| Formula | Space group | System | Method | Remark | Transverse ordinary magnetoresistance Δρ/ρ_0 (three-axis mean, B × mean free path = 100 T·nm) [%] | Transverse ordinary magnetoresistance Δρ/ρ_0 (three-axis mean, B × mean free path = 1000 T·nm) [%] | Orbital magnetoresistance with field parallel to current (average of three axes, B times mean free path = 100 T nm) [%] | Orbital magnetoresistance with field parallel to current (average of three axes, B times mean free path = 1000 T nm) [%] |
|---|---|---|---|---|---|---|---|---|
| Ir7Sc4Ge6 | Im-3m, cubic | crystal structure from r2SCAN | r2SCAN + Boltzmann transport with a constant mean free path | not checked against measurements | 0.49 | 20 | 0.33 | 10 |